Simulation summary

r2SCAN+rVV10 predicts that a Zr atom (in C7H11NZr; bonded to N and 5 C, and to 3 O of the surface) of the adsorbed product of the step O-H* + O-Zr(C5H5)(NMe2)2* → (O)2Zr(C5H5)(NMe2)* + HNMe2 (earlier: ZrCp(NMe2)3 binds at O-H and loses NMe2 as HNMe2) on hydroxylated monoclinic ZrO2(-111) surface (4.5 bridging OH/nm²) (0.75 nm⁻² coverage) (remark: the product may have lower forms) has a r(Zr-N) of 2.23 Å, a shortest Zr–C bond length of 2.54 Å, a maximum Zr–C bond length of 2.58 Å, a length of the shortest bond from zirconium to surface oxygen of 1.95 Å, a length of the longest bond from zirconium to surface oxygen of 2.53 Å and a height above the topmost non-hydrogen atom of the adsorbate-free surface of 1.1 Å.